Simulation summary

crystal; symmetry; case; method; remark; result
α-cristobalite SiO2(101) surface with 4.9 single silanol groups per nm²; -; band of the antisymmetric Si-H stretch of SiH2 bonded to Cl and O (one mode per cell) at the reacting site after the step O-SiMe3* + SiH2Cl2 → O-SiH2Cl* + SiMe3Cl (earlier: SiMe3(NMe2) binds at O-H and loses NMe2 as HNMe2), 1.6 nm² per periodic cell; PBEsol; "such values missed their lab check in r2SCAN+rVV10; the product may have lower forms"; harmonic frequency ω 2199 1/cm
hydroxylated hexagonal La2O3(0001), with 10.0 OH per nm²; -; "band of the bend of OH bonded to two La and Mo (mixed with the Mo-O stretch of O bonded to La and Mo; the higher in wavenumber of 2 such; one mode per cell) at the reacting site after the step O-H* + MoO2Cl2 → O-MoO2Cl* + HCl, 1.2 nm² cell"; rev-vdW-DF2; "such values missed their lab check in r2SCAN+rVV10; one of several forms of this termination; the product may have lower forms"; harmonic frequency ω 847 1/cm
clean Ge(001)-2×1; -; band of the Ge-H stretch of GeH bonded to three Ge (one mode per cell) at the reacting site after the step AsH3(g) → AsH2* + H* (at the two atoms of one dimer (bare Ge and bare Ge)), 2.6 nm² cell; r²SCAN+rVV10; the product may have lower forms; "harmonic frequency ω 2053 1/cm; anharmonic wavenumber estimated from a Morse potential 1971 1/cm; harmonic frequency of the deuterated isotopologue (D replacing H) 1461 1/cm"
bare Ru(0001); -; "band of the Si-Cl stretch of Cl bonded to Si (mixed with the Ru-Si stretch of Si bonded to three Cl and Ru; one mode per cell) at the reacting site after the step SiCl4 → SiCl3* + Cl*, 1.0 nm² cell"; PBEsol; "such values missed their lab check in r2SCAN+rVV10; the product may have lower forms"; harmonic frequency ω 546 1/cm
Si(100)-(2×1) with the dangling bond of each dimer atom saturated by H; -; "band of the C-C stretch of CH3 bonded to C (mixed with the rock of CH3 bonded to C; the highest in wavenumber of 3 such; one mode per cell) at the reacting site after the step Si-H* + Hf(NEtMe)4 → Si-Hf(NEtMe)3* + HNEtMe, 1.2 nm² per periodic cell"; PBEsol; the product may have lower forms; harmonic frequency ω 1045 1/cm
zinc-blende carborundum; -; C interstitial, 3C polytype, charge 0, D2d symmetry, local vibrational mode: the 2nd highest of 2, 2-fold degenerate; r2SCAN; the ground state's spin is unsure; "harmonic frequency ω 1040 1/cm; harmonic wavenumber ν̃ with the defect's carbon-12 atom replaced by carbon-13 1024 1/cm"
HfO2(-111) (monoclinic, hydroxylated, terminal OH 2.3/nm², bridging OH 2.3/nm²); -; band of the O-H stretch of OH bonded to Hf (one mode per cell) at the reacting site before the step O-H* + O-Hf(OH)3* → (O)2Hf(OH)2* + H2O (earlier: HfCl4 binds at O-H and loses Cl as HCl, then H2O replaces the grafted group's Cl with OH, releasing HCl (three times)), 1.3 nm² per periodic cell; r²SCAN+rVV10; such values missed their lab check in r2SCAN+rVV10; "harmonic frequency ω 3948 1/cm; anharmonic wavenumber estimated from a Morse potential 3762 1/cm; harmonic frequency of the deuterated isotopologue (D replacing H) 2880 1/cm"
zinc-blende ZnS; -; H interstitial, charge +1, C3v symmetry, local vibrational mode: the 4th highest of 4 found about its light atoms, mostly of atoms other than the defect's H, in a phonon gap; r2SCAN; its lab check passed, but had no case like this; "harmonic frequency ω 229 1/cm; vibrational frequency in the harmonic approximation with one sulfur-32 atom 1.34 Å from the defect's hydrogen replaced by sulfur-34 227 1/cm"
aluminium arsenide (AlAs); -; O substituting for As next to a H interstitial, charge +2, Cs symmetry, local vibrational mode: the 2nd highest of 7, a bend or wag of H across its bond to O; RPBE at r²SCAN's lattice; -; harmonic mode frequency ω (64-site supercell, Brillouin zone sampled at one point) 1047 1/cm
CaF2; Fm-3m; La on Ca's site next to interstitial H, charge 0, C4v symmetry, local vibrational mode: the highest of 2, mainly a stretch of La-H; RPBE at r²SCAN's lattice; -; harmonic frequency ω 1096 1/cm
clean Mo(110); -; gain peak (mostly the N-H stretch of NH bonded to two Mo and N) in the infrared difference spectrum (after less before, reacting groups only, field normal to the surface, 20 cm-1 line width) of the step N2H4 → NHNH2* + H* (N2H4 dissociates at a bond to H), 1.1 nm² per periodic cell; r²SCAN+rVV10; "such values missed their lab check in r2SCAN+rVV10; the product may have lower forms"; harmonic frequency ω 3404 1/cm
wurtzite ZnO; P63mc; N on O's site next to a vacancy of Zn, charge -2, Cs symmetry, local vibrational mode: the 3rd highest of 3, in a phonon gap; RPBE at r²SCAN's lattice; its lab check passed, but had no case like this; harmonic frequency ω 322 1/cm
gallium(III) phosphide (GaP); -; Si substituting for Ga next to Zn substituting for Ga, charge 0, Cs symmetry, local vibrational mode: the highest of 3, mainly a stretch of P-Si; RPBE at r²SCAN's lattice; -; harmonic mode frequency ω (64-site supercell, Brillouin zone sampled at one point) 467 1/cm
amorphous InGaZnO4 with 6.9 OH/nm²; -; "band of the Al-O stretch of O bonded to Al, Ga and In (mixed with the In-O stretch of O bonded to Al, Ga and In; the lower in wavenumber of 2 such; one mode per cell) at the reacting site after the step O-H* + O-AlMe2* → (O)2AlMe* + CH4 (earlier: AlMe3 monomer binds at O-H and loses Me as CH4), 1.2 nm² per periodic cell"; PBEsol; "such values missed their lab check in r2SCAN+rVV10; one small patch, and a learned potential made the glass; another conformer than in r2SCAN+rVV10; the product may have lower forms"; harmonic frequency ω 550 1/cm
indium(III) phosphide (InP); -; Be substituting for In next to antisite P on the In sublattice, charge +1, Cs symmetry, local vibrational mode: the highest of 14 found about its light atoms; PBEsol at r²SCAN's lattice; "further local modes may be missing; the cell may be too small"; harmonic mode frequency ω (64-site supercell, Brillouin zone sampled at one point) 500 1/cm
2H-molybdenum(IV) sulfide; P6_3/mmc; vacant Mo site next to a H interstitial, 2H polytype, at the measured lattice, charge -3, Cs symmetry, local vibrational mode: the highest of 3, mainly a stretch of S-H; HSE06; the structure may be metastable in r2SCAN; harmonic frequency ω 2601 1/cm